Calculated properties

Crystal  Symmetry  System  Method  Remark  Result
zircon-type lutetium orthovanadate (110)  I41/amd  terminated by 2 O, with LuV beneath  r2SCAN  -  vertical relaxation of surface oxygen (negative towards the centre of the slab) 0.04 angstrom
hexagonal CaZnSn intermetallic  P63/mmc  (10-10) facet, terminated by half a plane of Ca, with ZnSn beneath  r2SCAN  -  isotropic surface stress f (tensile positive) -0.1 N/m
ferroelectric LiNbO3  R3c  Ce on Li's site  HSE06  further charges may be stable  zero-phonon transition energy for hole capture by the q = +2 defect 2.88 eV; relaxation energy for hole capture in charge state +2 0.97 eV; average phonon energy ⟨ħω⟩ for hole trapping at a defect of charge +2 69 meV; lower bound to the Huang-Rhys S factor for hole capture at a centre in charge state +2 14.1; crossing-point barrier for nonradiative multiphonon hole capture by the center in charge state +2 0.94 eV; photoluminescence peak energy for radiative recombination of a valence-band hole with the defect in charge state +2 1.91 eV
tetragonal CaIn intermetallic  I4/mmm  (001) facet, terminated by 4 In, with Ca beneath  r2SCAN  -  WF 4.17 eV
MgCd3O4  P-43m  interstitial Mg  HSE06  further charges may be stable  (2+/+) level relative to the valence band maximum 1.71 eV; (2+/+) level's depth below the conduction band minimum 0.12 eV; (+/0) level relative to the valence band maximum 1.80 eV; (+/0) level's depth below the conduction band minimum 0.03 eV
orthorhombic Mg2(BO3)F  Pnma  antisite O on the F sublattice  r2SCAN with HSE06 band edges  further charges may be stable  (0/-) level relative to the valence band maximum 2.16 eV; (0/-) level's depth below the conduction band minimum 4.38 eV
cubic Mg3CdTe4 (magnesium cadmium telluride)  P-43m  F incorporated on the Te sublattice  r2SCAN+rVV10 with HSE06 band edges  -  (+/-) level relative to the valence band maximum 1.81 eV; (+/-) level's depth below the conduction band minimum 0.95 eV
stannite copper cadmium tin selenide  -  Sb incorporated on the Sn sublattice  r2SCAN with HSE06 band edges  -  N_unpaired (q = +1) 0.00; N_unpaired (q = 0) 1
Mg2TiIr5B2  P4/mbm  (110) surface, ending in 2 Ir over Mg2Ir2B2  r2SCAN  -  WF 4.42 eV
cubic tin disulfide  Fd-3m  Ga incorporated on the Sn sublattice  r2SCAN with HSE06 band edges  -  free-to-bound emission linewidth at 300 K (electron capture in charge state 0) 0.45 eV
cubic yttria  -  Hf–vacancy defect pair (Hf_Y–V_O)  r2SCAN  -  E(d = 4.0 Å) − E(nearest pair) for q = +3 (lowest found) 0.11 eV; E(d = 4.22 Å) − E(nearest pair) for q = +3 (lowest found) 0.03 eV; E(d = 4.47 Å) − E(nearest pair) for q = +3 (lowest found) -0.04 eV; E(d = 4.49 Å) − E(nearest pair) for q = +3 (lowest found) -0.03 eV; E(d = 4.5 Å) − E(nearest pair) for q = +3 (lowest found) 0.08 eV; E(d = 4.51 Å) − E(nearest pair) for q = +3 (lowest found) 0.08 eV
rhombohedral CdIn4P4S (11-20)  R3m  CdIn4P4S-terminated, with CdIn4P4S beneath, from the bulk band edges  r2SCAN+rVV10  -  IP 5.39 eV
monoclinic zinc arsenate (001)  P21/c  terminated by half a plane of Zn, with O beneath, from the bulk band edges  r2SCAN  -  IP 7.36 eV
monoclinic Cs3NaPt2(CN)8·3H2O (11-1)  C2/c  N-terminated, with N and C beneath, from the bulk band edges  r2SCAN+rVV10  -  electron affinity (EA) 3.43 eV
rhombohedral Ag3VSe3S (10-11)  R3m  terminated by half a plane of Ag, with Se beneath and, on the other side, terminated by half a plane of Ag, with 2 Se beneath  r2SCAN+rVV10  -  mean specific surface energy 0.41 J/m²; empty surface state depth below EC 0.34 eV; half the trace of the mean surface stress tensor (tensile positive) 0.2 N/m
triclinic C28H20Br2HgN8O2  P-1  H vacancy  HSE06  -  (+/0) level relative to the valence band maximum 1.43 eV; (+/0) level's depth below the conduction band minimum 1.07 eV; (0/-) level relative to the valence band maximum 2.21 eV; (0/-) level's depth below the conduction band minimum 0.28 eV
NaCuZrS3  Cmcm  Nb on Zr's site, in the growth that favours it most  r2SCAN with HSE06 band edges  -  defect formation energy E^f for a mid-gap Fermi level 0.66 eV
UFe3B2  P6/mmm  (11-20) surface, ending in half a plane of Fe over UFeB2  r2SCAN  -  vertical relaxation of surface iron (negative towards the centre of the slab) 0.04 angstrom
tetragonal Sr2SeS (100)  P4/mmm  terminated by half a plane of SrSe, with SrS beneath  r2SCAN+rVV10  -  surface energy σ 0.79 J/m²
hexagonal Zr2NiAs2 (zirconium nickel arsenide)  P63/mmc  (0001) facet, terminated by half a plane of As, with Zr beneath  r2SCAN  -  isotropic surface stress f (tensile positive) 0.6 N/m
tetragonal SrCuSeF  P4/nmm  Tm incorporated on the Sr sublattice, in the growth that favours it most  r2SCAN with HSE06 band edges  further charges may be stable  charge-state +1 formation energy (EF at the VB maximum) 0.56 eV
cubic magnesium oxide  Fm-3m  Al interstitial defect  r2SCAN with HSE06 band edges  further charges may be stable  N_unpaired (q = +3) 0.00; N_unpaired (q = +2) 1; N_unpaired (q = +1) 0.00
rhombohedral RbYS2 (rubidium yttrium sulfide)  R-3m  Rb vacancy  r2SCAN+rVV10 with HSE06 band edges  -  N_unpaired (q = +1) 0.00; N_unpaired (q = 0) 1; N_unpaired (q = -1) 0.00
Ca2SnO4  Imma  Ca vacancy, site 4e at 0 0.25 0.61, in the growth that favours it most  r2SCAN with HSE06 band edges  -  defect formation energy E^f for a mid-gap Fermi level 3.33 eV
orthorhombic Nb4Mo3Ru intermetallic  Pmmm  (011) facet, terminated by half a plane of NbRu, with NbMo beneath  r2SCAN  -  mean specific surface energy 3.13 J/m²; half the trace of the mean surface stress tensor (tensile positive) 2.4 N/m
Cd3BeS4  I-42m  interstitial H, in the growth that favours it most  r2SCAN with HSE06 band edges  -  defect formation energy E^f for a mid-gap Fermi level 1.45 eV
orthorhombic BiMg2O2(PO4)  Pnma  Cl incorporated on the O sublattice, site 8d at 0.0 0.5 0.83  r2SCAN with HSE06 band edges  -  N_unpaired (q = +1) 0.00; N_unpaired (q = 0) 1; N_unpaired (q = -1) 0.00
trigonal palladium thiophosphate  P-3m1  -  r2SCAN+rVV10  -  E_f -0.38 eV/atom
NZP-type rubidium zirconium phosphate  -  H interstitial defect, in the growth that favours it most  r2SCAN with HSE06 band edges  -  charge-state +1 formation energy (EF at the VB maximum) -1.91 eV; charge-state 0 formation energy (EF at the VB maximum) 3.10 eV; charge-state -1 formation energy (EF at the VB maximum) 6.70 eV
BaV8O21  P-1  Ni on V's site, site 2i at 0.46 0.18 0.08, in the growth that favours it most  r2SCAN with HSE06 band edges  further charges may be stable  charge-state +3 formation energy (EF at the VB maximum) -0.09 eV; charge-state +2 formation energy (EF at the VB maximum) 0.89 eV; charge-state +1 formation energy (EF at the VB maximum) 2.04 eV; charge-state 0 formation energy (EF at the VB maximum) 3.64 eV; charge-state -1 formation energy (EF at the VB maximum) 5.04 eV; charge-state -2 formation energy (EF at the VB maximum) 6.77 eV
AlTiW2O8  P-1  (100) surface, ending in 4 O over AlTiW2  r2SCAN+U  -  isotropic surface stress f (tensile positive) 1.5 N/m
Sr2CaBi2  P-3m1  (10-11) surface, ending in Sr over Bi  r2SCAN+rVV10  -  surface energy σ 0.55 J/m²